cyclopentadienyl tris(dimethylamino)hafnium on the clean Ni(111) surface, coverage 1.20 × 10¹⁴ cm⁻², molecular state by vdW-DF2 (remark: partly dissociated, with a bond stretched by over 18%) -> shortest bond from adsorbate Hf to surface Ni 2.77 Å
amorphous In-Zn oxide (In:Zn = 1:2), Zn atom (bonded to 4 O; to 5 O without the defect; 2.21 Å from the defect) at an O vacancy (charge +2; the missing O was bonded to 1 In and 3 Zn; nearest metals Zn at 1.6 Å, Zn at 2.2 Å, Zn at 2.2 Å, In at 3.2 Å and In at 3.3 Å) by LAK on r2SCAN geometries (remark: such values missed their lab check; a learned potential made the glass; includes a lasting rearrangement of the glass) -> quadrupole coupling C_Q of ⁶⁷Zn 16.7 MHz
zircon-type ZrSiO₄, N at the O position, M_tot = 1 μ_B at q = +2, M_tot = 0 μ_B at q = +1, metastable state at q = +2 by DFT-r2SCAN (remark: one charge is never the lowest (negative U); the same atoms are lower as another defect; the spin is unsure) -> mass-weighted displacement ΔQ between the charge states (+2/+1) 1.91 amu^½ Å, largest displacement of an atom between the charge states (+2/+1) 0.19 Å
amorphous Ga-Zn-O with Ga:Zn = 1:2, Zn atom (bonded to 4 O at 1.93 to 2.09 Å) (the higher in coupling of 2 such), quenched, defect-free, sample ID 7 by HSE06 on r2SCAN geometries (remark: such values missed their lab check; a learned potential made the glass) -> quadrupole coupling C_Q of ⁶⁷Zn 16.6 MHz
pristine aluminum (111) substrate, Ta atom (in Cl4Ta; bonded to 4 Cl, and to 4 Al of the surface) of the adsorbed product of the step TaCl5 → TaCl4* + Cl*, coverage = 0.91/nm2 by r2SCAN on r2SCAN+rVV10 geometries (remark: the product may have lower forms) -> Bader charge of Ta (ground state) 0.83 e, Bader charge of Ta (with the core hole, counting its charge) 0.25 e, adsorbate's gain of Bader electrons with the core hole (which overstates the charge transfer) 1.39
monoclinic HfO₂(1̄11) ALD starting surface with 2.3 terminal hydroxyls and 2.3 bridging hydroxyls (OH) per nm², reaction O-Ti(OiPr)3* + H2O → O-Ti(OH)(OiPr)2* + iPrOH (co-reactant's ligand exchange; following O-H* + Ti(OiPr)4 → O-Ti(OiPr)3* + iPrOH; the grafted Ti is bonded to two O of the surface), 1.31 nm² supercell by r2SCAN+rVV10 -> zero-point correction to the activation barrier (from the adsorbed state) -0.11 eV, zero-point correction to the transition-state energy (relative to the separated reactants) 0.01 eV, zero-point correction to the adsorption energy before reaction 0.12 eV, zero-point correction to the reaction energy (from the separated reactants to the separated products) 0.05 eV
gas-phase formation of AlH(CH₃CH₂O)(CH₃) and CH₄ from AlH(CH₃)₂ and CH₃CH₂OH by protonolysis by CCSD(T)//ωB97X-D3(BJ) -> reaction enthalpy at 298 K -148.0 kJ/mol
amorphous indium gallium zinc oxide with an atomic ratio of In:Ga:Zn = 5:1:6, In atom (bonded to 6 O; 2.67 Å from the defect) at interstitial H (charge +1; as a hydroxyl; nearest metals Zn at 2.4 Å, Ga at 2.5 Å, In at 2.7 Å, In at 2.7 Å and In at 3.0 Å) by HSE06 on r2SCAN geometries (remark: such values missed their lab check, which had only other elements; a learned potential made the glass; includes a lasting rearrangement of the glass) -> quadrupole coupling C_Q of ¹¹⁵In 102 MHz
the gas-phase ion-pair formation e⁻ + Ru(PF3)5 → Ru(PF3)4⁺ + PF3⁻ + e⁻ by B2GP-PLYP-D3(BJ)//ωB97X-D3(BJ) (remark: not checked against measurements; the double hybrid and the other functionals disagree) -> thermochemical threshold energy at 0 K 10.20 eV
alpha-cristobalite SiO₂ (101) surface, single silanol coverage 4.9 /nm², reaction O-La(iPrCp)2* + O3 → O-La(iPrCp)(iPrCpO3)* (oxidant's insertion; following O-H* + La(iPrCp)3 → O-La(iPrCp)2* + iPrCpH; the grafted La is bonded to two O and two OH of the surface), 1.63 nm² supercell by HSE06-D3(BJ)//r2SCAN+rVV10 (remark: not checked against measurements; a barrierless path may exist; a higher saddle may lie on the way; an electron probably moves on adsorption; its electronic state is in doubt; one determinant describes ozone poorly; the reference surface relaxed to a lower form; the surface has already gained unpaired spins) -> activation barrier (from the adsorbed state) 1.01 eV
IrSi (Pnma), Ta migration by the vacancy mechanism, on Ir's site, paired with a vacancy of Ir, axes b < a < c, rich limits set by the pure elements or spontaneous vacancies, ignoring other compounds by RPBE on r2SCAN geometries (remark: the same calculation in r2SCAN missed its lab check; an upper bound; diffusion in real samples may be far faster) -> activation energy of diffusion with equilibrium vacancies (Ir-rich) 4.47 eV, activation energy of diffusion with equilibrium vacancies (Si-rich) 3.14 eV
Ga3AlP4 (P-43m), Ta on Al's site, an ordered alloy by DD-RSH-CAM (remark: spin-orbit coupling matters here, and is left out; less sure for a partly filled d or f shell; a charge may not be stable) -> transition level above valence band (0/-1) 2.35 eV, transition level below conduction band (0/-1) 0.02 eV